DFT results

compound, system, functional, remark, "relaxation of the metal-layer spacing d_1,2 compared with the bulk crystal (first layer on the side with the higher vacuum energy level) [%]", "relaxation of the metal-layer spacing d_2,3 compared with the bulk crystal (first layer on the side with the higher vacuum energy level) [%]", "relaxation of the metal-layer spacing d_3,4 compared with the bulk crystal (first layer on the side with the higher vacuum energy level) [%]", "relaxation of the metal-layer spacing d_4,5 compared with the bulk crystal (first layer on the side with the higher vacuum energy level) [%]", "relaxation of the metal-layer spacing d_5,6 compared with the bulk crystal (first layer on the side with the higher vacuum energy level) [%]", "relaxation of the metal-layer spacing d_6,7 compared with the bulk crystal (first layer on the side with the higher vacuum energy level) [%]"
free-standing (112) slab of tetragonal (P42/nmc) Hf₀.₅Zr₀.₅O₂ with 7 cation layers, "indexed with a = 3.6 Å, b = 3.6 Å, c = 5.2 Å, alternating Hf/Zr layers, no adsorbates", r2SCAN+rVV10, this method missed its lab check; it may have no barrier to the lower form; only metastable, -18.1, 14.3, 0.3, -4.3, 15.4, -18.8